Task: estimate the optB88-vdW//rev-vdW-DF2 result for HCOOH* → HCOO* + H* on Mo(321) precovered with 3.6 N(CH3)2/nm² (periodic surface cell of 1.11 square nanometres) (remark: the same calculation in rev-vdW-DF2 missed its lab check on clean surfaces' barriers; any barrier to entering the layer is left out).
Answer: energy of the transition state relative to the gas-phase reactant -0.93 eV